First-principles data

## MnFe5CoNi5 (space group P4mm, tetragonal), substitutional Cu on the Ni site (site 2 of 5), 5% Cu-doped
DFT (PBEsol) results
unit-cell parameter a: 2.453 Å
unit cell dimension c: 21.20 Å
mean dopant–neighbour distance over the 12 closest atoms: 2.488 Å
relative change in volume per atom: 0.236 %

## Ti2FeIr2PdAl2 (space group P-4m2, tetragonal)
PBEsol+DMFT results
largest long-lived d-shell local moment in the paramagnetic state: 0.678 Bohr magnetons
highest instantaneous on-site magnetic moment of the d electrons: 1.791 Bohr magnetons